DFT results

RS-DDH run on pyrite-type GeN₂, (001) biaxial strain, ε = +0.5% finished: calculated smallest direct gap = 4.213 eV
HSE run on cubic Cs₃TeO₄Cl (space group P4̄3m, no. 215) finished: calculated smallest direct gap = 4.935 eV